Relaxed structures from a DFT study of an O vacancy near the interface of orthorhombic HfO2(100) on amorphous SiO2

They can include metastable forms and reference structures, such as a clean host or a free molecule. Learned potentials proposed many of the starting structures, and made any amorphous part.

A periodic cell (Hf100O347Si74, charge +1, net moment 1 μB), relaxed in HSE06:
521
Lattice="11.312 11.2991 0 -11.2096 11.2991 0 0 0 25.829" pbc="T T T"
O -1.618 7.972 0.016
O -0.095 10.222 0.041
O -1.565 19.268 0.006
O -0.049 21.525 0.039
O 2.872 6.013 0.156
O -6.325 7.646 0.214
O 4.94 7.644 0.215
O -4.497 12.375 0.151
O 6.768 12.375 0.156
O 2.921 17.31 0.157
O 0.338 6.764 0.327
O -4.024 8.844 0.267
O 7.24 8.845 0.266
O -1.938 13.204 0.292
O 9.324 13.207 0.3
O 0.388 18.059 0.322
O -8.819 10.917 0.385
O 2.448 10.918 0.387
O -6.345 15.442 0.431
O 4.918 15.44 0.438
Hf -8.809 13.134 0.942
Hf 2.454 13.131 0.944
Hf -2.132 15.409 0.947
Hf 1.138 16.253 0.949
Hf -2.184 4.114 0.953
Hf 1.089 4.957 0.952
Hf -7.717 9.29 1.076
Hf 3.546 9.289 1.078
Hf -0.01 8.572 1.19
Hf 0.043 19.87 1.181
Hf 4.617 5.877 1.281
Hf -4.455 10.683 1.258
Hf 6.807 10.681 1.26
Hf 4.669 17.178 1.277
Hf -3.068 7.377 1.402
Hf -0.786 11.906 1.43
Hf 10.474 11.907 1.435
Hf -5.33 14.087 1.355
Hf 5.934 14.086 1.362
Hf -3.014 18.674 1.397
O -2.505 10.705 1.754
O 8.757 10.706 1.76
O -6.989 12.9 1.789
O 4.276 12.896 1.792
O -0.342 14.995 1.847
O -0.395 3.7 1.852
O -4.709 6.183 1.881
O 1.853 8.428 1.898
O -4.657 17.483 1.879
O 1.905 19.722 1.893
O 2.014 3.39 2.436
O -5.945 10.055 2.403
O 5.316 10.052 2.403
O 0.995 12.386 2.449
O -3.538 14.618 2.42
O 7.726 14.618 2.428
O 2.07 14.686 2.438
O 0.941 1.092 2.456
O -1.32 19.198 2.547
O -2.406 5.589 2.576
O -7.106 7.877 2.636
O -1.374 7.902 2.556
O 4.154 7.875 2.637
O -2.353 16.885 2.571
O 3.219 5.563 2.658
O -0.266 10.188 2.672
O -4.746 12.312 2.722
O 6.519 12.307 2.732
O 3.278 16.86 2.658
O -0.211 21.485 2.669
O 0.724 6.118 2.947
O 0.78 17.411 2.94
O -3.781 8.635 2.989
O 7.481 8.637 2.985
O -8.244 10.681 3.025
O 3.02 10.678 3.028
O -5.914 15.283 3.041
O 5.353 15.276 3.05
O -1.49 1.619 3.12
O -1.439 12.917 3.112
Hf 0.263 2.835 3.607
Hf -4.229 5.091 3.64
Hf 2.417 7.293 3.603
Hf -6.616 11.808 3.595
Hf 4.643 11.803 3.596
Hf 0.318 14.129 3.604
Hf -4.178 16.385 3.634
Hf 2.475 18.587 3.597
Hf -2.022 9.657 3.704
Hf 9.242 9.652 3.7
Hf 3.421 4.05 4.007
Hf -0.994 6.279 4.009
Hf -5.627 8.555 3.956
Hf 5.633 8.552 3.952
Hf -10 10.838 3.971
Hf 1.261 10.829 3.974
Hf -3.288 13.102 4.011
Hf 7.975 13.103 4.02
Hf 3.478 15.348 4.007
Hf -0.938 17.564 4
O -0.955 4.221 4.525
O -5.456 6.496 4.482
O 5.812 6.499 4.481
O 1.251 8.744 4.505
O -3.191 11.053 4.529
O 8.082 11.052 4.545
O -7.728 13.254 4.468
O 3.549 13.257 4.473
O -0.898 15.514 4.52
O 1.311 20.048 4.493
O 0.51 1.282 5.03
O -1.727 8.074 5.047
O -6.215 10.315 5.017
O 5.056 10.314 5.023
O 0.571 12.577 5.017
O -1.671 19.36 5.035
O 2.739 5.799 5.11
O -3.932 14.848 5.052
O 7.331 14.854 5.061
O 2.799 17.096 5.108
O 1.672 3.531 5.215
O -2.824 5.807 5.196
O -7.332 8.049 5.235
O 3.929 8.048 5.234
O -0.584 10.335 5.246
O 1.73 14.827 5.215
O -2.768 17.088 5.188
O -0.539 21.632 5.241
O -5.052 12.59 5.306
O 6.22 12.589 5.322
O 0.168 6.505 5.727
O -4.341 8.791 5.679
O 6.929 8.79 5.672
O -8.814 11.039 5.724
O 2.461 11.039 5.717
O -6.557 15.542 5.717
O 4.707 15.542 5.727
O 0.233 17.801 5.715
O -2.077 13.316 5.752
O 9.182 13.318 5.765
Hf 0.149 19.883 6.22
Hf -2.186 4.076 6.268
Hf 4.551 6.313 6.255
Hf 0.073 8.594 6.251
Hf -4.436 10.849 6.263
Hf 6.832 10.842 6.263
Hf -8.914 13.086 6.264
Hf 2.352 13.083 6.262
Hf -2.134 15.357 6.273
Hf 4.606 17.619 6.259
Hf 1.355 5.106 6.645
Hf -3.175 7.399 6.578
Hf -7.623 9.633 6.595
Hf 3.639 9.631 6.596
Hf -0.886 11.92 6.595
Hf 10.375 11.921 6.597
Hf -5.373 14.163 6.646
Hf 1.421 16.403 6.641
Hf -3.136 18.67 6.552
Hf 5.882 14.165 6.65
O -4.862 6.202 7.107
O 1.914 8.523 7.131
O -4.812 17.484 7.094
O 1.974 19.796 7.119
O -0.368 3.944 7.173
O -2.622 10.787 7.163
O 8.64 10.786 7.199
O -7.099 13.032 7.183
O 4.172 13.024 7.195
O -0.306 15.259 7.168
O 0.823 1.132 7.608
O -1.4 7.931 7.628
O -5.873 10.205 7.64
O 0.882 12.428 7.578
O -1.343 19.22 7.609
O 3.141 5.635 7.677
O 5.403 10.195 7.651
O -3.599 14.72 7.702
O 7.668 14.726 7.711
O 3.201 16.938 7.68
O -2.514 5.665 7.811
O -6.995 7.941 7.836
O 4.266 7.936 7.828
O -0.264 10.169 7.797
O -2.46 16.955 7.805
O -0.181 21.445 7.766
O 1.977 3.372 7.913
O -4.711 12.451 7.944
O 2.049 14.666 7.912
O 6.562 12.446 7.966
O 0.766 6.233 8.338
O -3.763 8.527 8.323
O 7.506 8.494 8.294
O 0.827 17.534 8.334
O -1.529 1.705 8.433
O -8.202 10.773 8.363
O 3.078 10.772 8.366
O -1.466 13.034 8.419
O -5.97 15.235 8.414
O 5.303 15.232 8.422
Hf 9.249 9.59 8.775
Hf 0.178 2.869 8.931
Hf -4.341 5.211 8.887
Hf 2.498 7.396 8.854
Hf -2.071 9.698 8.854
Hf -6.484 11.933 8.93
Hf 4.78 11.917 8.934
Hf 0.244 14.156 8.918
Hf -4.286 16.487 8.88
Hf 2.552 18.696 8.854
Hf -10.041 10.791 9.128
Hf 1.222 10.768 9.13
Hf -1.09 6.396 9.161
Hf -1.024 17.643 9.158
Hf 3.415 4.019 9.32
Hf -5.582 8.672 9.272
Hf 5.684 8.665 9.259
Hf -3.309 13.211 9.327
Hf 7.947 13.282 9.301
Hf 3.476 15.31 9.335
O 1.205 8.721 9.645
O 1.251 20.048 9.632
O -5.584 6.579 9.673
O 5.687 6.578 9.662
O -0.995 4.324 9.804
O -0.926 15.613 9.818
O -3.022 11.213 9.944
O -7.705 13.244 9.955
O 3.622 13.239 10.005
O 0.576 1.206 10.143
O 0.699 12.509 10.079
O 2.723 5.807 10.235
O -1.703 8.134 10.213
O -6.134 10.428 10.234
O 2.782 17.101 10.232
O -1.622 19.392 10.189
O -0.596 10.339 10.33
O 5.114 10.418 10.266
O -0.642 21.649 10.278
O -2.88 5.944 10.371
O -3.936 14.995 10.385
O 7.319 15.002 10.396
O -2.826 17.235 10.366
O -7.4 8.16 10.502
O 3.87 8.156 10.496
O 1.595 3.523 10.598
O -5.06 12.745 10.587
O 6.323 12.672 10.607
O 1.665 14.814 10.594
O -4.294 8.919 10.942
O 7.038 8.968 10.864
O -0.007 6.53 10.999
O -6.574 15.587 11.031
O 4.701 15.582 11.042
O 0.074 17.836 10.992
O -2.132 2.189 11.088
O -9.025 10.825 11.101
O 2.25 10.804 11.101
O -2.111 13.494 11.142
Hf 4.445 6.379 11.407
Hf 0.107 8.63 11.413
Hf 4.498 17.675 11.413
Hf 0.175 19.926 11.396
Hf -2.246 4.258 11.469
Hf 2.215 12.84 11.488
Hf -9.021 12.864 11.496
Hf -2.206 15.555 11.478
Hf -4.554 10.925 11.637
Hf 10.149 11.773 11.628
Hf 6.606 10.875 11.718
Hf -1.271 11.701 11.655
Hf 1.242 5.261 11.833
Hf -3.064 7.53 11.817
Hf 1.292 16.541 11.831
Hf -2.993 18.842 11.782
O -4.899 6.335 12.135
O 6.372 6.384 12.114
Hf -5.313 14.34 12.08
Hf 5.947 14.323 12.094
O 1.801 8.192 12.273
Hf -7.915 9.468 12.268
Hf 3.304 9.456 12.296
O 8.457 11.063 12.257
O 1.859 19.52 12.261
O -0.435 3.972 12.488
O -0.394 15.278 12.486
O -2.828 11.034 12.562
O 0.334 12.776 12.581
O 0.353 1.499 12.653
O 3.017 5.808 12.807
O 3.063 17.091 12.801
O -1.342 19.471 12.838
O -1.403 8.151 12.859
O -0.308 10.276 12.902
O -7.719 12.331 12.92
O -2.442 17.112 12.946
O -0.255 21.599 12.892
O -2.506 5.773 12.952
O -6.098 10.365 13.043
O 3.487 12.293 12.954
O -6.655 7.72 13.126
O 4.6 7.738 13.118
O 5.123 10.345 13.119
O 6.095 12.538 13.121
O -5.113 12.564 13.097
O 1.925 3.316 13.244
O 1.944 14.576 13.231
O -3.758 15.125 13.187
O 7.501 15.075 13.198
Si 0.32 2.908 13.425
O 7.253 8.331 13.445
Si 0.333 14.163 13.386
Si -5.179 7.199 13.546
Si 6.093 7.257 13.518
O -3.99 8.236 13.523
O -6.646 14.731 13.566
O 4.583 14.694 13.557
Si -6.415 11.819 13.748
O 0.86 17.135 13.744
O 0.815 5.823 13.758
Si 4.786 11.814 13.795
Si -0.962 9.251 13.993
Si -0.889 20.557 13.979
Si -3.465 5.131 14.117
O -8.539 9.85 14.131
Si -3.404 16.473 14.108
O 2.683 9.848 14.157
Si 2.29 6.119 14.299
Si 2.335 17.411 14.29
Si 3.193 3.525 14.367
Si 3.208 14.799 14.356
O -4.805 5.976 14.585
O -4.718 17.359 14.573
O 0.303 8.692 14.81
O -0.22 13.978 14.838
O 0.38 20.005 14.786
O -0.248 2.718 14.871
O -2.091 9.596 15.096
O 9.187 9.602 15.08
O 2.947 16.178 15.143
Si 1.951 20.214 15.139
O 2.922 4.899 15.158
O 2.544 7.434 15.17
Si 1.869 8.91 15.168
O 2.606 18.729 15.153
O -6.451 11.98 15.372
O 4.775 11.978 15.414
O 2.876 13.644 15.444
O -8.349 13.655 15.44
O -2.531 16.293 15.447
O -2.579 4.977 15.45
O -10.834 11.617 15.959
O 0.419 11.599 15.955
Si -0.242 1.782 16.189
Si -0.188 13.07 16.172
Si -7.113 13.13 16.337
O -1.79 7.352 16.413
Si 4.103 13.139 16.362
O -1.725 18.658 16.402
O -6.171 14.457 16.5
O 5.044 14.467 16.512
Si -2.09 8.939 16.593
O -1.738 12.878 16.575
O 9.513 12.885 16.569
Si -2.014 20.247 16.585
Si -1.888 5.77 16.696
O -9.44 9.529 16.651
O 1.788 9.519 16.685
Si -1.826 17.075 16.691
O -0.494 5.021 17.042
O -0.431 16.323 17.023
Si 0.554 10.465 17.129
Si 0.641 21.767 17.115
O 0.536 2.634 17.316
O 0.603 13.941 17.277
O -3.741 14.388 17.284
O 7.486 14.388 17.256
O -0.768 20.966 17.346
O -3.514 9.145 17.388
O 7.775 9.159 17.386
O -0.854 9.667 17.366
Si -5.198 14.897 17.714
Si 6.035 14.898 17.714
O -7.539 12.697 17.843
Si -2.547 13.48 17.83
Si 8.682 13.486 17.813
O 3.677 12.71 17.866
Si -0.238 3.816 18.108
O -2.683 5.571 18.069
Si -0.159 15.118 18.086
O -5.143 16.471 18.11
O 6.095 16.469 18.12
O -2.608 16.878 18.072
O -10.327 11.274 18.476
O 0.868 11.304 18.479
O -1.6 3.11 18.664
O -3.17 12.26 18.664
O 8.039 12.276 18.651
O -1.509 14.407 18.667
Si -4.217 8.911 18.859
Si 7.06 8.919 18.853
Si -3.97 5.812 18.974
O -5.676 14.07 19.012
O 5.569 14.066 19.013
Si -3.902 17.116 18.97
O 5.447 9.058 19.144
O -5.828 9.06 19.153
O 0.639 4.313 19.338
O -3.987 7.38 19.264
O 7.294 7.388 19.254
Si -6.973 13.162 19.31
Si 4.27 13.165 19.325
O 0.729 15.624 19.307
O 1.261 6.88 19.665
O 1.312 18.193 19.664
O -3.489 9.934 19.873
O 7.774 9.95 19.872
Si 8.465 11.401 19.934
Si 0.378 22.23 19.934
O 0.545 9.347 20.036
Si 0.324 10.924 19.951
O 10.042 11.273 19.967
Si -2.795 11.382 19.959
O -1.222 11.241 20.08
O -6.506 11.859 20.114
O 4.742 11.857 20.116
O 0.568 20.652 20.07
Si 1.21 16.729 20.346
O -3.825 5.065 20.39
Si 1.144 5.424 20.358
O -8.202 8.724 20.387
O 3.073 8.704 20.378
O -7.933 13.97 20.352
O 3.318 13.971 20.374
O -3.77 16.373 20.39
Si 1.539 8.214 20.541
Si -6.596 8.789 20.577
Si 4.678 8.781 20.568
Si 1.579 19.522 20.552
O 2.613 5.094 20.905
O 2.679 16.408 20.9
O 1.061 11.737 21.116
O -10.247 11.757 21.12
O -3.266 12.189 21.248
O 8.051 12.201 21.249
O 5.119 15.647 21.204
O -6.147 15.66 21.191
O -6.09 7.442 21.323
O 5.188 7.438 21.317
Si 3.553 3.904 21.402
Si 3.603 15.211 21.412
O 0.232 16.805 21.638
O 0.17 5.515 21.652
O -6.217 9.923 21.675
O 5.052 9.915 21.665
Si -6.539 11.492 21.693
Si 4.736 11.484 21.693
Si -4.644 15.926 21.668
Si 6.621 15.921 21.674
O 1.059 7.932 22.067
O 1.11 19.222 22.076
O -3.998 14.571 22.238
O 7.275 14.57 22.245
O -7.968 11.748 22.337
O 3.321 11.747 22.365
Si -3.995 12.978 22.409
Si 7.294 12.976 22.405
Si -9.537 11.967 22.537
Si 1.747 11.957 22.543
O -5.488 12.382 22.535
O 5.807 12.366 22.517
O -4.775 5.779 22.808
Si 0.444 6.62 22.809
O -4.724 17.075 22.809
Si 0.496 17.903 22.805
Si -5.809 7.027 22.863
Si 5.457 7.028 22.862
O 3.355 3.663 22.998
O 3.398 14.977 23.008
O 1.372 2.138 23.144
O 1.435 13.427 23.144
O 4.08 6.701 23.626
O -10.031 10.886 23.649
O 4.13 17.994 23.631
O -0.911 6.761 23.669
O -5.098 8.224 23.72
O 6.166 8.224 23.72
O 1.242 10.877 23.652
O -0.862 18.043 23.66
O 1.607 6.221 23.84
O -3.137 12.714 23.762
O 8.136 12.713 23.768
O 1.658 17.507 23.84
Si 2.501 2.846 24.108
Si 2.554 14.144 24.113
Si 2.819 6.955 24.639
Si 2.865 18.249 24.639
O -7.906 13.037 24.944
O 3.364 13.042 24.949
O 2.651 8.477 25.152
Si -5.394 8.68 25.221
Si 5.869 8.678 25.221
Si -10.119 11.067 25.233
Si 1.148 11.063 25.234
Si -1.066 17.723 25.248
O 2.696 19.773 25.15
Si -1.116 6.429 25.254
Si -3.308 13.22 25.256
Si 7.956 13.221 25.26
O 1.871 3.572 25.478
O -0.626 4.783 25.512
O 1.92 14.866 25.48
O -0.575 16.078 25.508
O -6.063 10.1 25.619
O 5.201 10.099 25.62
O -3.798 14.716 25.622
O 7.464 14.716 25.627
O 0.584 1.23 25.763
O -2.66 5.884 25.807
O 0.638 12.526 25.759
O -2.609 17.18 25.803
